First-principles data

Crystal & Symmetry & Case & Functional & Result \\
\hline
ZnMnSn2O6 & No. 146 & - & HSE06 hybrid DFT & cell volume per atom 11.7 Å³/atom \\
V5C2 & C2/m & (010) surface & r2SCAN meta-GGA & surface energy σ 3.00 J/m2 \\